Calculated properties

In₂HfSiO₇ (space group Cm) by vdW-DF2 => mixing enthalpy with respect to C2/m In₂Hf₂O₇ and C2/m In₂Si₂O₇ 0.132 meV per atom